Calculated properties

MS2 gives antifluorite Na$_{2}$Se a calculated smallest direct gap of 2.667 eV.